DFT results

Within r2SCAN on r2SCAN+rVV10 geometries, an F atom (bonded to Mo, and to La of the surface) of intact adsorbed MoF6 on bare hexagonal La2O3(0001) (coverage 0.83 per nm²) (remark: partly dissociated, with a bond stretched by over 18%; at best metastable, as a reacted form is lower; a bond of the surface opens; a little less sure, as it converged slowly) is found to have a Bader charge of F with the core hole (hole charge included) of 0.03 e and a Bader electron gain ΔN of the adsorbate in response to core ionization (overestimates the transferred charge) of 0.24.
An F atom (in F4Mo; bonded to Mo; F-Mo 1.82 Å) of reacted MoF6 (split into F3Mo (on N) and 3 × F (on Si)) on bare β-Si₃N₄ (0001) surface (coverage = 0.67/nm2) was studied in r2SCAN on r2SCAN+rVV10 geometries (remark: the surface is metastable, as it has a lower form; other products may be lower; less sure, as electrons probably drifted into a level that the hole pulls down), where its Bader charge of F with the core hole (hole charge included) equals 0.07 e and its Bader electron gain ΔN of the adsorbate in response to core ionization (overestimates the transferred charge) equals 0.57.
Within DFT (r2SCAN), a F interstitial defect in niobium(III) nitride (space group #187) (most stable position, F coordination: 3 Nb + 6 N) is found to have a Bader charge on F of -0.72 e and a fluorine atomic volume V from Bader partitioning of 6.6 Å3.
Fᵢ diffusion in niobium subnitride (space group #162) (highest TS for 2D diffusion in the (001) plane, F coordination: 4 Nb + 2 N) was studied in DFT (r2SCAN), where its Bader charge on F equals -0.87 e and its fluorine atomic volume V from Bader partitioning equals 8.6 Å3.
an extra F atom in amorphous Ta50N32O18 (in one cell, at the most stable site, with nearby atoms Ta 2.13, Ta 2.14, N 2.46 Å away) was studied in DFT (r2SCAN) (remark: a learned potential made the glass), where its F Bader charge equals -0.77 e, its approximate partial atomic volume of fluorine equals 1.7 Å3 and its largest shift in a host atom's position (one nitrogen atom) equals 0.46 Å.
Within r2SCAN on r2SCAN+rVV10 geometries, an F atom (bonded to S, and to Zr of the surface) of intact adsorbed SF6 on bare m-ZrO₂(1̄11) surface (coverage = 0.75/nm2) (remark: less sure, as electrons probably drifted into a level that the hole pulls down) is found to have a Bader charge of F with the core hole (hole charge included) of 0.02 e and a Bader electron gain ΔN of the adsorbate in response to core ionization (overestimates the transferred charge) of 0.15.
Within r2SCAN on r2SCAN+rVV10 geometries, an F atom (in F5Mo; bonded to Mo, and to Hf of the surface) of reacted MoF6 (split into F5MoO (with O from the slab, on Hf) and F (on Hf)) on hydroxylated monoclinic HfO₂(001) surface (7.6 bridging OH/nm²) (coverage = 0.95/nm2) (remark: other products may be lower) is found to have an atoms-in-molecules (AIM) charge on F in the ground state of -0.77 e, a Bader charge of F with the core hole (hole charge included) of -0.02 e and a Bader electron gain ΔN of the adsorbate in response to core ionization (overestimates the transferred charge) of 0.32.
An F atom (bonded to Mo; one of 2 alike) of intact adsorbed MoF6 on bare MgO(100) surface (coverage = 0.71/nm2) was studied in r2SCAN on r2SCAN+rVV10 geometries (remark: a bond of the surface opens; less sure, as electrons probably drifted into a level that the hole pulls down), where its Bader charge of F with the core hole (hole charge included) equals 0.05 e and its Bader electron gain ΔN of the adsorbate in response to core ionization (overestimates the transferred charge) equals 0.54.
An F atom (bonded to W, and to Co of the surface; F-W 1.94 Å, F-surface Co 2.14 Å; one of 2 alike) of intact adsorbed WF6 on bare Co(0001) (coverage 1.19 per nm²) was studied in r2SCAN on r2SCAN+rVV10 geometries (remark: partly dissociated, with a bond stretched by over 18%), where its atoms-in-molecules (AIM) charge on F in the ground state equals -0.65 e, its Bader charge of F with the core hole (hole charge included) equals -0.02 e and its Bader electron gain ΔN of the adsorbate in response to core ionization (overestimates the transferred charge) equals 0.69.
an added fluorine atom in amorphous WSi₂ (single cell, lowest-energy site, Si neighbors at 1.68, 2.22 and 2.74 Å) was studied in DFT (r2SCAN) (remark: a learned potential made the glass), where its F Bader charge equals -0.94 e, its approximate partial atomic volume of fluorine equals 11.1 Å3 and its largest shift in a host atom's position (one silicon atom) equals 0.92 Å.
Within DFT (r2SCAN), an added F atom (bonded to 5 Ti at 2.27 to 2.34 Å; in the electrode's outer plane) at F on N's site (in the electrode's outer plane) in a stack of monoclinic HfO2(010) between TiN(001) electrodes (remark: one small model of the interface; the stack has a lower, rebuilt form) is found to have a fluorine net charge from Bader partitioning of the ground-state density of -0.87 e.